Compound; Space group; System; Theory; Remark; Result; measured
anatase HfO2; -; -2% uniaxial strain along [001]; HSE06+BSE; -; "lowest direct exciton binding energy 0.544 eV; spectral position of the lowest-energy bright exciton 5.727 eV; index of refraction n at a wavelength of 589 nm accounting for electron-hole attraction 2.076"; unstrained HfO2 (phase not stated): refractive index 2.08 (at 480 nm)
ZnAlBO4; I-4; +1.6% biaxial strain in the (001) plane, other dimensions held; HSE06+BSE; -; "lowest direct exciton binding energy 0.581 eV; spectral position of the lowest-energy bright exciton 5.566 eV; index of refraction n at a wavelength of 589 nm accounting for electron-hole attraction 1.785"; -
Ba3Hf2SnO9; No. 164; -; HSE06+BSE; -; "lowest direct exciton binding energy 0.676 eV; spectral position of the lowest-energy bright exciton 5.541 eV; index of refraction n at a wavelength of 589 nm accounting for electron-hole attraction 2.170"; -
Mg2TeO5; Cmcm; -; HSE06+BSE; -; "lowest direct exciton binding energy 1.016 eV; index of refraction n at a wavelength of 589 nm accounting for electron-hole attraction 1.839"; -
CdCl2; No. 164; -; HSE06+BSE; -; "lowest direct exciton binding energy 0.528 eV; index of refraction n at a wavelength of 589 nm accounting for electron-hole attraction 2.034"; CdCl2 (R-3m): exciton binding energy 0.5 eV, refractive index 1.85 (at 589 nm, middle principal value)
CH4; No. 217; -; HSE06+BSE; -; "lowest direct exciton binding energy 2.010 eV; spectral position of the lowest-energy bright exciton 7.440 eV; index of refraction n at a wavelength of 589 nm accounting for electron-hole attraction 1.518"; -
wolframite-type GaTaO4; -; +0.5% uniaxial strain along [100]; HSE06+BSE; doubtful: the k-points may have missed a band edge, or a crossing of bands; lowest direct exciton binding energy 0.561 eV; -
GaPO4; I-4; +1.5% uniaxial strain along [110], other dimensions held; HSE06+BSE; -; "lowest direct exciton binding energy 1.414 eV; spectral position of the lowest-energy bright exciton 6.090 eV; index of refraction n at a wavelength of 589 nm accounting for electron-hole attraction 1.603"; unstrained GaPO4 (quartz type, P3121): refractive index 1.603 (at 589 nm)